First-principles data

α-cristobalite SiO2(101) with 4.9 single silanols per nm², etch step (*CH2)SiF2(CH3) + HCl(g) → *CH3 + SiClF2(CH3)(g) (HCl breaking the last Si-C back bond), 1.63 nm² cell by rev-vdW-DF2//r2SCAN+rVV10 (remark: not checked against measurements) → E_ads = E(surface + reactant) − E(surface) − E(reactant) -0.44 eV, reaction energy from separated reactants to separated products -0.60 eV, ΔE_rxn from isolated reactants to adsorbed products (before desorption) -0.98 eV, E_des of the gaseous product 0.38 eV
mono-H-terminated Si(111), one H per top-layer Si, etch step (*Si)SiCl3 + Cl(g) → *Si• + SiCl4(g) (Cl• breaking the last Si-Si back bond), in-plane supercell area: 1.15 nm2 by rev-vdW-DF2//r2SCAN+rVV10 (remark: not checked against measurements; without the halogen atom's spin-orbit coupling) → E_ads of the reactant prior to reaction (more negative = stronger binding) -0.44 eV, reaction energy from the separated reactants to the separated products -1.50 eV, energy of reaction from the isolated reactants to the adsorbed products, without desorption -1.85 eV
hydrogen-passivated germanium (110) surface, reaction AsH3(g) + H* → AsH2* + H2(g) (exchange with a surface group; the two bonds swap partners) at a surface Ge atom, 1.36 nm² simulation cell by RPBE//r2SCAN+rVV10 (remark: not checked against measurements) → adsorption energy before reaction, E(adsorbed) − E(separated) 0.07 eV, reaction energy from separated reactants to separated products -0.19 eV, energy of reaction from isolated reactants to adsorbed products, before any product desorbs -0.17 eV, ΔE_des of the gaseous product -0.02 eV
β-Si3N4(0001) functionalized with 6.0 NH2 and 6.0 NH per square nanometer, reaction N-SiH2I* + NH2 → N-SiHI* + NH3 (hydrogen abstraction by a radical; following N-H* + SiH2I2 → N-SiH2I* + HI; the grafted Si is bonded to one NH of the surface), computational cell spanning 1.50 nm^2 by RPBE//r2SCAN+rVV10 (remark: not checked against measurements; no other adsorption site was searched) → E(pre-reaction complex) − E(surface) − E(gas-phase reactant) -0.03 eV
H-covered Si0.5Ge0.5(100) surface (2×1, 1 H on each dimer atom), etch step (*Ge)(*Si)SiF2 + HF(g) → (*Ge)SiF3 + *SiH (HF breaking the Si-Si back bond; once the site has reacted with 1 HF), at the Si that starts bonded to F at 1.60, F at 1.61, Si at 2.35 and Ge at 2.39 Å, whose 2.35 Å bond breaks, 1.22 nm² cell by HSE06-D3(BJ)//r2SCAN+rVV10 with a CCSD(T) cluster correction (remark: not checked against measurements; one random arrangement of the alloy) → E_ads = E(surface + reactant) − E(surface) − E(reactant) -0.23 eV, product energy relative to the separated reactants -1.28 eV